First-principles data

Cd2RaSb2 [P-3m1, #164] by r²SCAN+rVV10 shifted to the HSE06 gap -> calculated onset above band gap 0.23 eV, onset of direct absorption at 10 per μm 1.62 eV, direct absorption at 589 nm 16 per μm, efficiency of an ideal solar cell 0.5 μm thick by direct absorption 12.4 %
alpha-nickel(II) sulfide [P6_3/mmc, #194] by r²SCAN shifted to the HSE06 gap -> calculated onset above band gap 0.40 eV, onset of direct absorption at 10 per μm 2.64 eV, direct absorption at 589 nm 0.00 per μm, efficiency of an ideal solar cell 0.5 μm thick by direct absorption 9.2 %
WZrSr2O6 [P-1, #2] by r²SCAN+U shifted to the HSE06 gap -> calculated onset above band gap 1.90 eV, onset of direct absorption at 10 per μm 2.67 eV, direct absorption at 589 nm 0.31 per μm, efficiency of an ideal solar cell 0.5 μm thick by direct absorption 4.8 %
La2BaSe4 [Pnma, #62] by r²SCAN+rVV10 shifted to the HSE06 gap -> calculated onset above band gap 0.59 eV, onset of direct absorption at 10 per μm 3.26 eV, direct absorption at 589 nm 0.00 per μm, efficiency of an ideal solar cell 0.5 μm thick by direct absorption 6.7 %
YRhO3 [Pnma] by r²SCAN shifted to the HSE06 gap -> calculated onset above band gap 0.23 eV, onset of direct absorption at 10 per μm 3.13 eV, direct absorption at 589 nm 0.00 per μm, efficiency of an ideal solar cell 0.5 μm thick by direct absorption 6.2 %
Ba2Fe2As2N [C2/m] by r²SCAN shifted to the HSE06 gap -> calculated onset above band gap 0.26 eV, onset of direct absorption at 10 per μm 1.75 eV, direct absorption at 589 nm 31 per μm, efficiency of an ideal solar cell 0.5 μm thick by direct absorption 25.6 %
Na2SrHgF8 [P2/m] by r²SCAN shifted to the HSE06 gap -> calculated onset above band gap 0.06 eV, onset of direct absorption at 10 per μm 1.64 eV, direct absorption at 589 nm 14 per μm, efficiency of an ideal solar cell 0.5 μm thick by direct absorption 27.0 %
VKBr2F4 [C2/m, #12] by r²SCAN+rVV10 shifted to the HSE06 gap -> calculated onset above band gap 0.00 eV, onset of direct absorption at 10 per μm 1.75 eV, direct absorption at 589 nm 29 per μm, efficiency of an ideal solar cell 0.5 μm thick by direct absorption 28.6 %
ZrCuKSe3 [Cmcm, #63] by r²SCAN shifted to the HSE06 gap -> calculated onset above band gap 0.05 eV, onset of direct absorption at 10 per μm 2.14 eV, direct absorption at 589 nm 8.5 per μm, efficiency of an ideal solar cell 0.5 μm thick by direct absorption 29.6 %
MoSrF6 [P312, #149] by r²SCAN+U shifted to the HSE06 gap -> calculated onset above band gap 3.20 eV, onset of direct absorption at 10 per μm 5.74 eV, direct absorption at 589 nm 0.00 per μm, efficiency of an ideal solar cell 0.5 μm thick by direct absorption 0.3 %
La2SbS5Br [Pnma, #62] by r²SCAN shifted to the HSE06 gap -> calculated onset above band gap 0.08 eV, onset of direct absorption at 10 per μm 2.24 eV, direct absorption at 589 nm 0.00 per μm, efficiency of an ideal solar cell 0.5 μm thick by direct absorption 18.4 %
ScMnRbSe3 [Cmcm, #63] by r²SCAN+rVV10 shifted to the HSE06 gap -> calculated onset above band gap 0.18 eV, onset of direct absorption at 10 per μm 2.87 eV, direct absorption at 589 nm 0.00 per μm, efficiency of an ideal solar cell 0.5 μm thick by direct absorption 8.0 %
WMoS4 [Cmm2] by r²SCAN+rVV10 shifted to the HSE06 gap -> calculated onset above band gap 0.65 eV, onset of direct absorption at 10 per μm 2.24 eV, direct absorption at 589 nm 0.00 per μm, efficiency of an ideal solar cell 0.5 μm thick by direct absorption 12.1 %
Ge2TeSe [R3m, #160] by r²SCAN+rVV10 shifted to the HSE06 gap -> calculated onset above band gap 0.98 eV, onset of direct absorption at 10 per μm 1.58 eV, direct absorption at 589 nm 30 per μm, efficiency of an ideal solar cell 0.5 μm thick by direct absorption 5.2 %
OsUBa2O8 [P-1, #2] by r²SCAN shifted to the HSE06 gap -> calculated onset above band gap 0.20 eV, onset of direct absorption at 10 per μm 3.29 eV, direct absorption at 589 nm 1.6 per μm, efficiency of an ideal solar cell 0.5 μm thick by direct absorption 9.3 %
Y2ScIn3Se6 [C2/m] by r²SCAN+rVV10 shifted to the HSE06 gap -> calculated onset above band gap 1.03 eV, onset of direct absorption at 10 per μm 2.51 eV, direct absorption at 589 nm 2.0 per μm, efficiency of an ideal solar cell 0.5 μm thick by direct absorption 10.8 %
EuAsO2I [P21/m] by r²SCAN shifted to the HSE06 gap -> calculated onset above band gap 0.02 eV, onset of direct absorption at 10 per μm 2.49 eV, direct absorption at 589 nm 0.00 per μm, efficiency of an ideal solar cell 0.5 μm thick by direct absorption 15.5 %
Nb3Bi5O15 [Pnc2, #30] by r²SCAN+rVV10 shifted to the HSE06 gap -> calculated onset above band gap 1.46 eV, onset of direct absorption at 10 per μm 4.74 eV, direct absorption at 589 nm 0.00 per μm, efficiency of an ideal solar cell 0.5 μm thick by direct absorption 0.9 %
Rb2SeBr4Cl2 [I4/mmm] by r²SCAN+rVV10 shifted to the HSE06 gap -> calculated onset above band gap 0.41 eV, onset of direct absorption at 10 per μm 2.90 eV, direct absorption at 589 nm 0.00 per μm, efficiency of an ideal solar cell 0.5 μm thick by direct absorption 5.3 %
BaSiAs2 [C2/c] by r²SCAN+rVV10 shifted to the HSE06 gap -> calculated onset above band gap 0.71 eV, onset of direct absorption at 10 per μm 2.50 eV, direct absorption at 589 nm 1.4 per μm, efficiency of an ideal solar cell 0.5 μm thick by direct absorption 16.4 %
LiSrSbS3 [P21/c] by r²SCAN shifted to the HSE06 gap -> calculated onset above band gap 0.21 eV, onset of direct absorption at 10 per μm 3.12 eV, direct absorption at 589 nm 0.00 per μm, efficiency of an ideal solar cell 0.5 μm thick by direct absorption 8.6 %
NpIn2ScO8 [Cmmm, #65] by r²SCAN shifted to the HSE06 gap + spin-orbit coupling -> calculated onset above band gap 0.14 eV, onset of direct absorption at 10 per μm 3.50 eV, direct absorption at 589 nm 0.00 per μm, efficiency of an ideal solar cell 0.5 μm thick by direct absorption 16.5 %
CdLaPO [R-3m, #166] by r²SCAN shifted to the HSE06 gap -> calculated onset above band gap 0.56 eV, onset of direct absorption at 10 per μm 3.03 eV, direct absorption at 589 nm 0.00 per μm, efficiency of an ideal solar cell 0.5 μm thick by direct absorption 8.3 %
Cs2RbEuCl6 [R-3m] by r²SCAN+rVV10 shifted to the HSE06 gap -> calculated onset above band gap 0.07 eV, onset of direct absorption at 10 per μm 4.47 eV, direct absorption at 589 nm 0.00 per μm, efficiency of an ideal solar cell 0.5 μm thick by direct absorption 5.5 %